First-principles data

We ran PET-OMat-S (machine-learned potential) on a W dopant on a Mo site in orthorhombic Ti<sub>2</sub>MoSi<sub>6</sub> in C222 (1 in 4) and found that its ΔE<sub>sub</sub> is 0.43 eV.